Computed values

formula	symmetry	case	theory	remark	result	measured
rhombohedral O3V2(0001) surface	-	9.5-Å-thick slab	PBEsol	-	work function 3.3 eV	O3V2 (R-3c): work function 4.9 eV (average for clean surface)
Bi3Sr	-	(111)-oriented film, t ≈ 12 Å, outermost Bi atoms replaced with Sn	PBEsol	doubtful	density of states within about 0.2 eV of the Fermi level 0.693 states/eV per atom	-
AlAs2GaIn2P2	#6	-	PBE	-	energy of mixing from Ga3AlP2As2 and In3AlP2As2 in the Pm structure 6.346 meV/atom	-
AlBN2(11-20) surface	#160	4.3-Å-thick slab	PBEsol+D3(BJ)	-	ionization energy 4.8 eV	-
B6BaLi2S12Sr	#1	-	r2SCAN	doubtful: it includes the strain energy of another functional's geometry	energy of formation -1.1 eV/atom	-
AsGaInP	#31	-	HSE06@PBE	-	calculated band gap 0.9 eV	-
Bi2AsSbSe3Te3	-	sheet	PBEsol	-	mean electron mass 0.10 m_e	-
Ba2O3Pd	-	(100)-oriented film, t ≈ 10 Å, outermost Ba atoms replaced with Sr	r2SCAN	-	density of states within about 0.2 eV of the Fermi level 0.281 states/eV per atom	-
GeTe4Zr	#36	2D form, 1-layer slab	HSE06	-	calculated smallest direct gap 1.339 eV	-
BiSb(11-20) surface	#160	13.3-Å-thick slab	PBE	doubtful: it includes the strain energy of another functional's geometry	surface energy 0.3 J/m2	-
CdSe	-	(110) film, about 9 Å thick	r2SCAN+D3(BJ)	-	electron affinity 4.2 eV	-
wurtzite BeSe(11-20) surface	-	14.6-Å-thick slab	rSCAN	-	calculated smallest direct gap 3.565 eV	bulk BeSe (zincblende, F-43m): smallest direct gap 5.5 eV (direct gap at zone centre)
Cd3SSeTe	#1	antimony at the tellurium position (site 1 of 2), substitution level 1/4	PBE	doubtful: the moment doesn't fit the electron count, so bands are partly filled on this k-mesh	calculated gap between filled and empty levels 0.000 eV	-
GaAs	P-3m1	Sn substituting for Ga, 1 in 18	PBE	-	substitution energy 0.1 eV	-
C	-	N substituting for C in a sheet, under +1.5% of biaxial strain in its plane, 3.12% N	PBE	doubtful: the moment doesn't fit the electron count, so bands are partly filled on this k-mesh	calculated gap between filled and empty levels 0.000 eV	-
ordered MgSe0.75Te0.25	#8	-	LDA	-	volume 27 Å³/atom	-
TiSiO4	P321	B substituting for Si, 1 in 6	r2SCAN+rVV10	-	net spin moment of the cell 1 μB; largest spin moment on one atom 0.251 μB	-
CSi7	#115	oxygen at the carbon position, substitution level 1/4	PBEsol	-	lattice constant a 3.686 Å; lattice constant c 10.23 Å; mean distance from the doped site to its 4 nearest neighbours 2.327 Å; change in volume per atom 0.380 %	-
InAlSb2	R3m	Ge substituting for Al, under +0.75% of biaxial strain in the (0001) plane ({111} on the underlying cubic axes), 1 in 7	PBEsol	-	substitution energy 1.0 eV	-
ordered Cd0.75Hg0.25Se	#156	-	PBEsol	-	lattice constant a 4.319 Å; lattice constant c 14.09 Å	-
O6Pb2TiZr	#107	bromine at the oxygen position (site 2 of 3), substitution level 1/18	LAK	doubtful	net spin moment of the cell 0.100 μB; largest spin moment on one atom 0.425 μB	-
ordered Ge1.5Si1.5N4	#166	carbon at the nitrogen position (next to 2 Ge and 2 Si), 3.12% C-doped	PBEsol	-	calculated widest gap near the Fermi level 1.675 eV; calculated gap between filled and empty levels 0.137 eV	-
LiTi3S6	P-3m1	Se substituting for S (site 2 of 3), 1 in 18	MACE-MPA-0 (machine-learned potential)	doubtful: it includes the strain energy of another functional's geometry	substitution energy 0.2 eV	-
ThCr2Si2-type Co2ScSi2(100) surface	-	3.7-Å-thick slab	PBEsol	-	surface energy 2.4 J/m2	-